PET-OMat-S (machine-learned potential) run on Sc2GeSe4 [C2/m] finished: average volume per atom = 25 Å3/atom